Within optB88-vdW//rev-vdW-DF2, an adlayer of dmap on Al-terminated NiAl(100) (1.49 nm² cell, dmap: 1-dimethylamino-2-propoxide) (remark: not checked against measurements) is found to have a mean formation energy per adsorbate (0.7 per nm², against CH4(g), H2O(g), NH3(g) and H2(g)) of 1.60 eV, a mean formation energy per adsorbate (1.3 per nm², against CH4(g), H2O(g), NH3(g) and H2(g)) of 1.68 eV, a mean formation energy per adsorbate (2.0 per nm², against CH4(g), H2O(g), NH3(g) and H2(g)) of 1.77 eV, a mean formation energy per adsorbate (2.7 per nm², against CH4(g), H2O(g), NH3(g) and H2(g)) of 1.92 eV, a mean formation energy per adsorbate (3.3 per nm², against CH4(g), H2O(g), NH3(g) and H2(g)) of 2.18 eV and a mean formation energy per adsorbate (4.0 per nm², against CH4(g), H2O(g), NH3(g) and H2(g)) of 2.32 eV. an adlayer of CH3O on Co/Si-terminated CoSi2(110) (1.21 nm² cell) was studied in r2SCAN+rVV10//rev-vdW-DF2 (remark: not checked against measurements; the surface itself rearranges; at best metastable in rev-vdW-DF2; lies above a mixture of thinner and denser layers in rev-vdW-DF2), where its mean formation energy per adsorbate (11.5 per nm², against CH4(g), H2O(g) and H2(g)) equals 0.74 eV. NH$_2$ adsorbed on Al/Ru-terminated RuAl(110) (surface cell area 1.01 nm²) was studied in rev-vdW-DF2 (remark: not checked against measurements), where its mean formation energy per adsorbate (13.8 per nm², against NH3(g) and H2(g)) equals -0.13 eV. Within rev-vdW-DF2, an adlayer of atomic Cu on Al/Cu-terminated η2-CuAl(001) (axes b < c < a) (surface cell area 1.23 nm²) (remark: not checked against measurements) is found to have a mean formation energy per adsorbate (0.8 per nm², against Cu(s)) of 0.56 eV, a mean formation energy per adsorbate (8.1 per nm², against Cu(s)) of 0.02 eV, a mean formation energy per adsorbate (20.3 per nm², against Cu(s)) of 0.09 eV and a mean formation energy per adsorbate (23.5 per nm², against Cu(s)) of 0.11 eV. ethylcyclopentadienyl on the Ir(100) surface (surface cell area 1.19 nm²) was studied in optB88-vdW//rev-vdW-DF2 (remark: not checked against measurements), where its mean formation energy per adsorbate (0.8 per nm², against CH4(g) and H2(g)) equals 3.99 eV, its mean formation energy per adsorbate (1.7 per nm², against CH4(g) and H2(g)) equals 4.04 eV, its mean formation energy per adsorbate (2.5 per nm², against CH4(g) and H2(g)) equals 4.22 eV and its mean formation energy per adsorbate (3.4 per nm², against CH4(g) and H2(g)) equals 4.55 eV. Al adatom overlayer on Rh(100) (surface cell area 1.16 nm²) was studied in optB88-vdW//rev-vdW-DF2 (remark: not checked against measurements), where its mean formation energy per adsorbate (0.9 per nm², against Al(s)) equals -1.82 eV, its mean formation energy per adsorbate (3.4 per nm², against Al(s)) equals -1.78 eV, its mean formation energy per adsorbate (5.2 per nm², against Al(s)) equals -1.74 eV, its mean formation energy per adsorbate (6.9 per nm², against Al(s)) equals -1.75 eV, its mean formation energy per adsorbate (8.6 per nm², against Al(s)) equals -1.70 eV and its mean formation energy per adsorbate (10.3 per nm², against Al(s)) equals -1.61 eV. the CH adlayer on the Al-terminated Ni$_2$Al$_3$(10-11) surface (surface cell area 1.21 nm²) was studied in RPBE//rev-vdW-DF2 (remark: not checked against measurements), where its mean formation energy per adsorbate (0.8 per nm², against CH4(g) and H2(g)) equals 0.41 eV, its mean formation energy per adsorbate (4.1 per nm², against CH4(g) and H2(g)) equals 0.54 eV, its mean formation energy per adsorbate (5.0 per nm², against CH4(g) and H2(g)) equals 0.77 eV, its mean formation energy per adsorbate (5.8 per nm², against CH4(g) and H2(g)) equals 0.93 eV and its mean formation energy per adsorbate (8.3 per nm², against CH4(g) and H2(g)) equals 1.26 eV. an adlayer of CH$_3$C on the Al-terminated (110) surface of D0₂₃-type ZrAl$_3$ (surface cell area 1.47 nm²) was studied in rev-vdW-DF2 (remark: not checked against measurements), where its mean formation energy per adsorbate (0.7 per nm², against CH4(g) and H2(g)) equals 1.97 eV, its mean formation energy per adsorbate (2.7 per nm², against CH4(g) and H2(g)) equals 2.07 eV, its mean formation energy per adsorbate (4.1 per nm², against CH4(g) and H2(g)) equals 2.09 eV, its mean formation energy per adsorbate (5.4 per nm², against CH4(g) and H2(g)) equals 2.15 eV and its mean formation energy per adsorbate (6.8 per nm², against CH4(g) and H2(g)) equals 2.22 eV. Cl/θ-CuAl$_2$(101) (Al/Cu-terminated), atomic adlayer (surface cell area 1.41 nm²) was studied in r2SCAN+rVV10//rev-vdW-DF2 (remark: not checked against measurements), where its mean formation energy per adsorbate (0.7 per nm², against Cl2(g)) equals -2.68 eV, its mean formation energy per adsorbate (2.8 per nm², against Cl2(g)) equals -2.67 eV, its mean formation energy per adsorbate (4.3 per nm², against Cl2(g)) equals -2.66 eV and its mean formation energy per adsorbate (5.7 per nm², against Cl2(g)) equals -2.54 eV.